Calculated properties

ωB97M-V//ωB97X-D3(BJ) gives Cl⁺ fragment ion production via e⁻ + CuCl(NH3) → Cu(NH3) + Cl⁺ + 2e⁻ in the gas phase (remark: not checked against measurements) a 0 K thermochemical threshold energy of 17.99 eV.

r2SCAN on r2SCAN+rVV10 geometries predicts that a surface Rh atom (bonded to 9 Rh, and to N of the adsorbate; 0.1 Å above the adsorbate-free surface's top heavy atom) beside intact adsorbed pyridine on bare (111)-oriented rhodium surface (coverage 1.01 per nm²) has a Bader effective charge of rhodium in the ground state of 0.14 e and a Bader charge of Rh with the core hole (hole charge included) of 0.01 e.